CrVAsO<sub>6</sub> in P4<sub>2</sub>nm, tetragonal by r²SCAN+U -> electrons per atom (filled shells, Cr 3d) 4.0, band centre from the valence band top (filled shells, Cr 3d) -2.44 eV, electrons per atom (filled shells, V 3d) 2.9, band centre from the valence band top (filled shells, V 3d) -3.25 eV, electrons per atom (filled shells, As 4s) 0.7, band centre from the valence band top (filled shells, As 4s) -10.49 eV
AuGeTe in Pca2<sub>1</sub>, orthorhombic by r2SCAN -> plasma frequency 3.86 eV, rms Fermi velocity 5.34 ×10⁵ m/s, resistivity times mean free path 19.3 ×10⁻¹⁶ Ω m², lowest plasma frequency 3.59 eV, highest plasma frequency 4.03 eV, resistivity times mean free path along best axis 18.1 ×10⁻¹⁶ Ω m²